{"formula": "WAs", "sg": "Pnma", "case": "+2% biaxial strain in the (001) plane", "xc": "r²SCAN", "volume [Å³ per atom]": 16.7}
{"formula": "Pt5PbP", "sg": "P4/mmm, #123", "xc": "r²SCAN", "volume [Å³ per atom]": 16.5}